First-principles data

When an O atom (bonded to C and Si) of intact adsorbed SiMe(OMe)3 on bare Cu(111) (coverage 1.14 per nm²) is calculated with PBEsol ΔSCF on r2SCAN+rVV10 geometries (remark: its lab check passed, but had no case like this; the hole is probably overscreened in this small cell; a charge-transfer final state, so the main line may lie higher), the core-level O 1s binding energy (from the Fermi level, calibrated to one measured line) is 533.24 eV. We ran transition-state theory on RPBE with r2SCAN+rVV10's prefactor on the isolated Ir adatom on Re(0001) at an A step (square microfacet) (remark: the same calculation in r2SCAN+rVV10 missed its lab check on barriers; the prefactor is assumed, and may be tenfold off) and found that its rate per path of descending the step by exchange (25 °C) is 0.040 s⁻¹, its rate per path of descending the step by exchange (100 °C) is 24 s⁻¹, its rate per path of descending the step by exchange (250 °C) is 35000 s⁻¹ and its rate per path of descending the step by exchange (400 °C) is 2e+06 s⁻¹. When the reactant complex of the gas-phase protolysis Rh(CH3O)2F4 + CH3OH → Rh(CH3O)3F3 + HF (quartet) is calculated with r2SCAN-D4//ωB97X-D3(BJ) (remark: not checked against measurements), the enthalpy at 298 K relative to the separated reactants is -30.1 kJ/mol. We ran ωB97X-D3(BJ) on the transition state of the gas-phase addition MoO2(acac)2 + HCHO → Mo(HCOO)(acac)2(OH) (triplet path, step 2 of 2; acac: acetylacetonate) and found that its H-C distance (bond that the reaction breaks) is 1.35 Å, its H-C Mayer bond order (bond that the reaction breaks) is 0.54, its H-O distance (bond that the reaction forms) is 1.41 Å, its H-O Mayer bond order (bond that the reaction forms) is 0.28, its C-O distance (bond that the reaction forms) is 1.38 Å and its C-O Mayer bond order (bond that the reaction forms) is 0.93.